Calculated properties

With vdW-DF3-opt2, we obtain for Ag2CdHfS2Te2 in Fmm2 a computed VBM–CBM gap of 0.5 eV.
Calculations on Ba2Mg2P4Sr in C2/m with r2SCAN meta-GGA yield a harmonic mean of the directional hole effective masses of 0.444 m₀.
Calculations on Ga3NP2 in Imm2 (-0.8% biaxial strain in the (001) plane) with r2SCAN meta-GGA yield a total energy per atom referenced to zero strain of 1.212 meV/atom and a ⟨σ_∥⟩ (tension positive) of -1.433 GPa.
Calculations on Ag6Si in C2/m with MACE-MPA-0 (machine-learned potential) yield a B_0 of 86 GPa.
Calculations on NbNiTa in Cmmm with r2SCAN meta-GGA yield an electronic density of states near the Fermi level (within about 0.4 eV) of 0.842 states/eV per atom, a largest normal-mode wavenumber at the simulation cell's Brillouin-zone center of 244.2 cm-1 and a ΔH_mix relative to Ta2Ni (Fmmm) and Nb2Ni (Fmmm) of 0.140 meV/atom.
With PET-OMAD-S (machine-learned potential), we obtain for Pb4SnTe5 in Immm a Voigt–Reuss–Hill shear modulus of 20.59 GPa, a Young's modulus E in the Hill approximation of 52.78 GPa, a Poisson's ratio (Voigt–Reuss–Hill average) of 0.282, a speed of sound (longitudinal, polycrystalline) of 2.913 km s⁻¹, a polycrystalline shear wave velocity of 1.606 km s⁻¹ and a Debye temperature derived from elastic moduli of 166.2 K.
With PET-OMat-S (machine-learned potential), we obtain for ClINa2 in I-42d a single-crystal elastic constant C44 of 4.47 GPa, a largest normal-mode wavenumber at the simulation cell's Brillouin-zone center of 187.8 cm-1, a Poisson's ratio (Voigt–Reuss–Hill average) of 0.408, a speed of sound (longitudinal, polycrystalline) of 2.650 km s⁻¹, a polycrystalline shear wave velocity of 1.046 km s⁻¹ and a Debye temperature derived from elastic moduli of 105.6 K.
Calculations on Tl2ZrF6 in P-3m1 (+3% biaxial strain in the (0001) plane, other dimensions held) with HSE06 hybrid DFT yield a computed smallest valence-to-conduction band gap at the same k-point of 6.349 eV.